Simulation summary

Sr2CaRh (space group Cmcm)
functional: r2SCAN+rVV10
Rh 4d orbital occupancy per atom: 9.1
rhodium 4d band centre (filled states only, Fermi level at zero): -1.66 eV

SrMnSbO6 (space group P312)
functional: r2SCAN+U
O 2p orbital occupancy per atom: 5.0
oxygen 2p band centre (filled states only, Fermi level at zero): -2.12 eV

YNi2Ge3 (space group I4/mmm)
functional: r2SCAN
Y 4d orbital occupancy per atom: 2.2
yttrium 4d band centre (filled states only, Fermi level at zero): -2.84 eV
Ni 3d orbital occupancy per atom: 8.9
nickel 3d band centre (filled states only, Fermi level at zero): -2.23 eV
Ge 4s orbital occupancy per atom: 1.4
germanium 4s band centre (filled states only, Fermi level at zero): -9.07 eV

LiSi2O2(AsO4) (space group C2/c)
functional: r2SCAN
O 2p orbital occupancy per atom: 5.1
barycentre of the filled part of the O 2p band referenced to the valence band edge Ev: -3.74 eV

C5H3Cl2NS5 (space group P-1)
functional: r2SCAN+rVV10
S 3p orbital occupancy per atom: 3.8
barycentre of the filled part of the S 3p band referenced to the valence band edge Ev: -3.08 eV
Cl 3p orbital occupancy per atom: 5.0
barycentre of the filled part of the Cl 3p band referenced to the valence band edge Ev: -4.04 eV

Ra2LuAg5S6 (space group C2/m)
functional: r2SCAN
Ag 4d orbital occupancy per atom: 9.8
barycentre of the filled part of the Ag 4d band referenced to the valence band edge Ev: -3.64 eV
Lu 5d orbital occupancy per atom: 1.9
Lu 4f orbital occupancy per atom: 14
barycentre of the filled part of the Lu 4f band referenced to the valence band edge Ev: -4.85 eV
S 3p orbital occupancy per atom: 5.1

Rb3SrCa2Cl9 (space group P-3m1)
functional: r2SCAN+rVV10
Rb 4p orbital occupancy per atom: 6.0
barycentre of the filled part of the Rb 4p band referenced to the valence band edge Ev: -8.90 eV
Cl 3p orbital occupancy per atom: 5.8
barycentre of the filled part of the Cl 3p band referenced to the valence band edge Ev: -0.95 eV

As5Te7At (space group Cm)
functional: r2SCAN+rVV10
As 4s orbital occupancy per atom: 1.9
barycentre of the filled part of the As 4s band referenced to the valence band edge Ev: -10.69 eV
As 4p orbital occupancy per atom: 3.0
barycentre of the filled part of the As 4p band referenced to the valence band edge Ev: -3.95 eV
Te 5s orbital occupancy per atom: 1.9
barycentre of the filled part of the Te 5s band referenced to the valence band edge Ev: -11.02 eV

ordered LaGa0.8Al0.2 (space group P4/mmm)
functional: r2SCAN
La 5d orbital occupancy per atom: 2.2
lanthanum 5d band centre (filled states only, Fermi level at zero): -1.88 eV
La 4f orbital occupancy per atom: 0.2
lanthanum 4f band centre (filled states only, Fermi level at zero): -0.98 eV
Ga 4s orbital occupancy per atom: 1.2
gallium 4s band centre (filled states only, Fermi level at zero): -5.86 eV

Lu4(Te4O10)(SO4)4 (space group P-1)
functional: r2SCAN
Lu 5d orbital occupancy per atom: 1.2
barycentre of the filled part of the Lu 5d band referenced to the valence band edge Ev: -3.65 eV
Lu 4f orbital occupancy per atom: 14
barycentre of the filled part of the Lu 4f band referenced to the valence band edge Ev: -1.75 eV
Te 5s orbital occupancy per atom: 1.4
barycentre of the filled part of the Te 5s band referenced to the valence band edge Ev: -7.66 eV

Ti4Cu2N (space group Fd-3m)
functional: r2SCAN
Ti 3d orbital occupancy per atom: 2.9
titanium 3d band centre (filled states only, Fermi level at zero): -1.86 eV
Cu 3d orbital occupancy per atom: 9.6
copper 3d band centre (filled states only, Fermi level at zero): -3.79 eV
N 2p orbital occupancy per atom: 4.2
nitrogen 2p band centre (filled states only, Fermi level at zero): -4.94 eV

Sr(VO)2(PO4)2·4H2O (space group Cc)
functional: r2SCAN+U
V 3d orbital occupancy per atom: 3.0
barycentre of the filled part of the V 3d band referenced to the valence band edge Ev: -3.45 eV
H 1s orbital occupancy per atom: 0.4
barycentre of the filled part of the H 1s band referenced to the valence band edge Ev: -8.56 eV
P 3p orbital occupancy per atom: 1.0
barycentre of the filled part of the P 3p band referenced to the valence band edge Ev: -6.56 eV